Relaxed structures from a DFT study of PF3 adsorbed on Ru/Si-terminated CsCl-type RuSi(110) precovered with 6.2 P per nm²

They can include metastable forms and reference structures, such as a clean host or a free molecule. Learned potentials proposed many of the starting structures, and made any amorphous part.

A slab (F3P7Ru32Si32), relaxed in rev-vdW-DF2 with the first 32 atoms held:
74
Lattice="10.1525 0 0 -3.3842 9.5719 0 0 0 25" pbc="T T F"
Ru 0.846 1.196 6
Si 3.384 1.196 6
Ru 5.922 1.196 6
Si 8.46 1.196 6
Si 0 3.59 6
Ru 2.538 3.59 6
Si 5.076 3.59 6
Ru 7.614 3.59 6
Ru -0.846 5.982 6
Si 1.692 5.982 6
Ru 4.23 5.982 6
Si 6.768 5.982 6
Si -1.692 8.375 6
Ru 0.846 8.375 6
Si 3.384 8.375 6
Ru 5.922 8.375 6
Si 0 0 8.072
Ru 2.538 0 8.072
Si 5.076 0 8.072
Ru 7.614 0 8.072
Ru -0.846 2.393 8.072
Si 1.692 2.393 8.072
Ru 4.23 2.393 8.072
Si 6.768 2.393 8.072
Si -1.692 4.786 8.072
Ru 0.846 4.786 8.072
Si 3.384 4.786 8.072
Ru 5.922 4.786 8.072
Ru -2.538 7.179 8.072
Si 0 7.179 8.072
Ru 2.538 7.179 8.072
Si 5.076 7.179 8.072
Si 3.376 1.225 10.123
Ru 5.887 1.197 10.14
Ru 7.604 3.589 10.119
Ru -0.835 5.97 10.134
Ru 4.223 5.968 10.15
Si 6.737 5.988 10.141
Ru 5.926 8.389 10.101
Ru 0.903 1.144 10.181
Si 8.478 1.205 10.176
Si 0.025 3.577 10.155
Ru 2.528 3.599 10.154
Si 5.095 3.564 10.153
Si 1.664 6.008 10.162
Si -1.719 8.35 10.21
Ru 0.793 8.398 10.205
Si 3.425 8.371 10.153
Si 3.377 4.781 12.109
Si 8.458 4.777 12.109
Si 1.712 9.556 12.11
Ru 4.171 2.358 12.247
Si 6.863 2.364 12.207
Ru -0.73 2.475 12.167
Ru 7.488 7.071 12.16
Si -0.067 7.189 12.239
Ru 4.214 9.519 12.162
Si 6.685 9.567 12.196
Si 1.698 2.408 12.254
Ru 5.912 4.686 12.263
Ru 0.846 4.861 12.283
Ru 2.57 7.191 12.266
Si 5.063 7.172 12.254
Ru -0.939 9.529 12.568
P 4.329 0.811 14.09
P -0.698 4.046 14.07
P 4.377 4.063 14.064
P 2.37 5.513 14.076
P 7.445 5.472 14.067
P 2.825 8.872 14.071
P -1.608 9.396 14.689
F -3.071 8.92 15.063
F 1.747 1.12 15.593
F -0.856 8.418 15.671

A slab (F3P7Ru32Si32), relaxed in rev-vdW-DF2 with the first 32 atoms held:
74
Lattice="10.1525 0 0 -3.3842 9.5719 0 0 0 25" pbc="T T F"
Ru 0.846 1.196 6
Si 3.384 1.196 6
Ru 5.922 1.196 6
Si 8.46 1.196 6
Si 0 3.59 6
Ru 2.538 3.59 6
Si 5.076 3.59 6
Ru 7.614 3.59 6
Ru -0.846 5.982 6
Si 1.692 5.982 6
Ru 4.23 5.982 6
Si 6.768 5.982 6
Si -1.692 8.375 6
Ru 0.846 8.375 6
Si 3.384 8.375 6
Ru 5.922 8.375 6
Si 0 0 8.072
Ru 2.538 0 8.072
Si 5.076 0 8.072
Ru 7.614 0 8.072
Ru -0.846 2.393 8.072
Si 1.692 2.393 8.072
Ru 4.23 2.393 8.072
Si 6.768 2.393 8.072
Si -1.692 4.786 8.072
Ru 0.846 4.786 8.072
Si 3.384 4.786 8.072
Ru 5.922 4.786 8.072
Ru -2.538 7.179 8.072
Si 0 7.179 8.072
Ru 2.538 7.179 8.072
Si 5.076 7.179 8.072
Ru 0.84 1.187 10.114
Ru 5.907 1.205 10.135
Ru 7.602 3.601 10.135
Ru -0.834 5.971 10.134
Ru 0.861 8.368 10.134
Ru 5.93 8.384 10.114
Si 3.348 1.203 10.162
Si 8.474 1.187 10.189
Si 0.018 3.558 10.162
Ru 2.543 3.598 10.151
Si 5.104 3.57 10.166
Si 1.662 6.003 10.167
Ru 4.224 5.975 10.151
Si 6.75 6.014 10.162
Si -1.704 8.384 10.192
Si 3.42 8.369 10.162
Si -1.69 4.787 12.106
Si 3.384 4.786 12.116
Si 1.692 9.569 12.105
Ru 2.562 0.083 12.185
Ru -0.775 2.44 12.182
Si 1.7 2.404 12.241
Si 6.822 2.355 12.225
Ru 7.545 7.129 12.185
Si -0.053 7.216 12.24
Si 5.069 7.167 12.241
Ru 4.21 9.489 12.182
Ru 4.243 2.402 12.274
Ru 0.849 4.803 12.274
Ru 5.918 4.771 12.274
Ru 2.523 7.17 12.274
Si -3.383 9.571 12.288
P 4.065 0.692 14.062
P -0.708 4.042 14.062
P 4.393 4.073 14.084
P 2.366 5.506 14.084
P 7.471 5.509 14.062
P 2.722 8.892 14.062
P -0.273 7.372 15.994
F -1.553 8.275 16.274
F -0.642 6.17 16.97
F 0.736 8.122 16.97

A slab (P6Ru32Si32), relaxed in rev-vdW-DF2 with the first 32 atoms held:
70
Lattice="10.1525 0 0 -3.3842 9.5719 0 0 0 25" pbc="T T F"
Ru 0.846 1.196 6
Si 3.384 1.196 6
Ru 5.922 1.196 6
Si 8.46 1.196 6
Si 0 3.59 6
Ru 2.538 3.59 6
Si 5.076 3.59 6
Ru 7.614 3.59 6
Ru -0.846 5.982 6
Si 1.692 5.982 6
Ru 4.23 5.982 6
Si 6.768 5.982 6
Si -1.692 8.375 6
Ru 0.846 8.375 6
Si 3.384 8.375 6
Ru 5.922 8.375 6
Si 0 0 8.072
Ru 2.538 0 8.072
Si 5.076 0 8.072
Ru 7.614 0 8.072
Ru -0.846 2.393 8.072
Si 1.692 2.393 8.072
Ru 4.23 2.393 8.072
Si 6.768 2.393 8.072
Si -1.692 4.786 8.072
Ru 0.846 4.786 8.072
Si 3.384 4.786 8.072
Ru 5.922 4.786 8.072
Ru -2.538 7.179 8.072
Si 0 7.179 8.072
Ru 2.538 7.179 8.072
Si 5.076 7.179 8.072
Ru 0.84 1.187 10.114
Ru 5.907 1.204 10.134
Ru 7.603 3.6 10.134
Ru -0.834 5.972 10.134
Ru 0.861 8.368 10.134
Ru 5.928 8.385 10.114
Si 3.348 1.202 10.163
Si 8.474 1.188 10.193
Si 0.019 3.558 10.164
Ru 2.543 3.598 10.15
Si 5.104 3.569 10.165
Si 1.664 6.003 10.166
Ru 4.225 5.974 10.151
Si 6.75 6.013 10.163
Si -1.706 8.383 10.192
Si 3.42 8.369 10.163
Si 5.076 0 12.107
Si -1.691 4.786 12.108
Si 3.384 4.786 12.115
Ru 2.561 0.081 12.185
Ru -0.773 2.443 12.186
Si 1.702 2.405 12.239
Si 6.823 2.355 12.227
Ru 7.541 7.127 12.186
Si -0.055 7.216 12.226
Si 5.067 7.166 12.239
Ru 4.207 9.49 12.185
Si -0.001 0 12.283
Ru 4.243 2.399 12.272
Ru 0.849 4.804 12.273
Ru 5.921 4.766 12.273
Ru 2.525 7.172 12.272
P 4.059 0.685 14.066
P -0.705 4.055 14.066
P 4.396 4.069 14.082
P 2.373 5.503 14.082
P 7.474 5.516 14.067
P 2.71 8.886 14.066
